Simulation summary

* Sb4Se3Te3 (P-1, No. 2), neutral selenium monovacancy (3-fold site), periodic cell with 30 atoms: PBEsol average displacement of first-nearest-neighbor atoms away from the defect site -0.145 Å, largest host-atom relaxation distance 0.579 Å
* HgMg3S2Te2 (11-20) (P3m1, No. 156), 8.6 Å thick layer: PBEsol electron affinity (EA) 3.68 eV
* AuGaAl (I-4m2, No. 119), ε_biaxial = +4.5%, strain plane (001): PBEsol a 4.450 Å, c 5.689 Å
* ZrTaC2 (110) (P4/mmm, No. 123), 9.1 Å thick layer: r²SCAN vacuum work function 3.41 eV